Simulation summary

When the Ti-W-Zn compound TiWZn4 (P4/mmm) is calculated with DFT-PBEsol (remark: doubtful), the e-ph resistivity at 300 K (I ∥ ab) is 13.09 micro-ohm cm.